A neutral Cs vacancy in Cs2IrClBr5 in I4mm (36-atom cell, from the pure elements) was studied in r²SCAN, where its formation enthalpy equals 5.01 eV.

A neutral Sb vacancy (site 2 of 2) in Al4PAsSb2 in I-4 (40-atom cell, from the pure elements) was studied in HSE (remark: doubtful: it includes the strain energy of another functional's geometry), where its formation enthalpy equals 4.32 eV.

Within r²SCAN, a neutral In vacancy (next to 1 Au, 3 Pd and 6 Sn) in PdAu3In3Sn3 in P3m1 (30-atom cell, from the pure elements) is found to have a formation enthalpy of 1.26 eV.

The neutral point defect Pt_i in Y2Pt4CuGe3 in P-4m2, tetragonal (30-atom supercell, elemental reference states) was studied in r²SCAN, where its formation enthalpy equals 0.97 eV.

The neutral point defect V_La (next to 1 Cu, 3 La and 12 Pd) in La3Pd8Cu in Cm, monoclinic (36-atom supercell, elemental reference states) was studied in r²SCAN, where its formation enthalpy equals 2.39 eV.

Within r²SCAN, the neutral point defect Se_Au (6-fold site) in ScAuOSe in P21, monoclinic (32-atom supercell, elemental reference states) (remark: doubtful: it includes the strain energy of another functional's geometry) is found to have a formation enthalpy of 0.47 eV.

The neutral point defect V_Mg (site 6 of 7) in Mg7ZnO8 in Cm, monoclinic (32-atom supercell, elemental reference states) was studied in SevenNet-l3i5 (machine-learned potential), where its formation enthalpy equals 8.02 eV.

Within r2SCAN+SOC, a neutral Ag vacancy in Pd6Au2Ag in C2/m (36-atom cell, from the pure elements) (remark: doubtful: it includes the strain energy of another functional's geometry) is found to have a formation enthalpy of 1.42 eV.

Within HSE, the neutral point defect V_Se in a sheet of Ta2Te2Se (30-atom supercell, elemental reference states) (remark: doubtful: it includes the strain energy of another functional's geometry) is found to have a formation enthalpy of 3.28 eV.

The neutral point defect V_Ag (site 3 of 3) in Sr2Ag4ZnSn3 in P-4m2, tetragonal (30-atom supercell, elemental reference states) was studied in r2SCAN+SOC, where its formation enthalpy equals 0.39 eV.

Within SevenNet-l3i5 (machine-learned potential), a neutral Ca vacancy (8-fold site) in Ca5Ga2Al in Fmmm (32-atom cell, from the pure elements) is found to have a formation enthalpy of 1.63 eV.

A neutral Zn-on-Sc antisite (8-fold site) in Sc4Zn3Al in R-3m (32-atom cell, from the pure elements) was studied in HSE (remark: doubtful: it includes the strain energy of another functional's geometry), where its formation enthalpy equals 0.95 eV.

Within r²SCAN, the neutral point defect V_In (site 1 of 3) in In7AlAs8 in I-4m2, tetragonal (32-atom supercell, elemental reference states) (remark: doubtful: it includes the strain energy of another functional's geometry) is found to have a formation enthalpy of 3.81 eV.

Within r²SCAN, a neutral In vacancy (12-fold site) in IrIn3 in Cmcm (24-atom cell, In-rich) is found to have a formation enthalpy of 1.20 eV.

The neutral point defect P_Ag in RbKAgP in Amm2, orthorhombic (32-atom supercell, elemental reference states) was studied in r2SCAN+D3(BJ)-ATM, where its formation enthalpy equals 0.72 eV.

Within HSE06+D3(BJ), a neutral S vacancy (site 3 of 3) in Ta4MoS3Se7 in R3m (45-atom cell, from the pure elements) (remark: doubtful: it includes the strain energy of another functional's geometry) is found to have a formation enthalpy of 3.46 eV.

A neutral Zr-on-V antisite in Zr2V3W in R-3m (24-atom cell, from the pure elements) was studied in r²SCAN, where its formation enthalpy equals 0.85 eV.

Within GGA-PBEsol, a neutral Cu vacancy in Pd4CuSn in C2/m (36-atom cell, from the pure elements) is found to have a formation enthalpy of 1.17 eV.

Within vdW-DF3-opt1, the neutral point defect Ag_Zn (14-fold site) in Rh2AgZn3 in Cmmm, orthorhombic (24-atom supercell, elemental reference states) (remark: doubtful: it includes the strain energy of another functional's geometry) is found to have a formation enthalpy of 1.18 eV.

Within MACE-MPA-0 (machine-learned potential), the neutral point defect In_Ti (14-fold site) in Ti5InGa2 in I4/mcm, tetragonal (32-atom supercell, elemental reference states) is found to have a formation enthalpy of 0.49 eV.

The neutral point defect V_Ru in Sc4RuInGa2 in R-3m, rhombohedral (32-atom supercell, elemental reference states) was studied in r²SCAN, where its formation enthalpy equals 1.42 eV.

Within GGA-PBEsol, the neutral point defect Na_K (next to 4 As, 4 K and 3 Na) in RbK3Na2As2 in P3m1, trigonal (32-atom supercell, elemental reference states) is found to have a formation enthalpy of 0.08 eV.

Within WC, the neutral point defect V_La (next to 3 Ge and 3 Te) in La6Ge2Te3S in P-1, triclinic (36-atom supercell, elemental reference states) (remark: doubtful: it includes the strain energy of another functional's geometry) is found to have a formation enthalpy of 4.43 eV.

A neutral Nb vacancy (site 1 of 3) in TaNb3VN5 in P3m1 (40-atom cell, from the pure elements) was studied in GGA-PBEsol, where its formation enthalpy equals 3.93 eV.